Simulation summary

| Compound | Symmetry | Case | Method | Remark | Result |
|---|---|---|---|---|---|
| SnGe12Si | R3m | - | hybrid DFT (HSE06) | doubtful: it includes the strain energy of another functional's geometry | enthalpy of formation 0.03 eV atom⁻¹ |
| CoPt3Ni2Si3 | Imm2, No. 44 | +1.5% [001] uniaxial strain, lateral dimensions fixed | hybrid DFT (HSE06) | - | calculated energy band gap 0.00 eV |
| HfTa2S2Se4 | P3m1 | - | TASK | - | DOS within ~0.2 eV of EF 0.529 states/eV per atom |
| Mo4CoRh | F-43m, No. 216 | - | TPSS | - | DOS within ~0.2 eV of EF 0.795 states/eV per atom; DOS spin polarization near EF 2.54 %; maximum atom-resolved spin moment 1.538 μB |
| NaLi2WF6 | R-3 | - | DFT-PBEsol | doubtful: a missing or small moment may come from starting with too little spin, or none | enthalpy of formation -2.35 eV atom⁻¹ |
| Co6PtNi | C2/m | -2.4% uniaxial strain along [100] | hybrid DFT (HSE06) | - | magnetic moment 1.63 Bohr magnetons per atom |
| MnFeNi4Ga2 | P4/mmm | - | DFT-PBEsol | - | ρ 8.786 g/cc; mean distance to the closest neighbouring atom 2.495 Å; unit-cell parameter a 3.691 Å; c lattice constant 6.729 Å; average of the 12 shortest interatomic distances from the Ni site 2.535 Å |
| MnCd2 | P4/mmm, No. 123 | in the unit cell of MnAl2 | PBEsol+DMFT | - | calculated energy band gap 0.00 eV |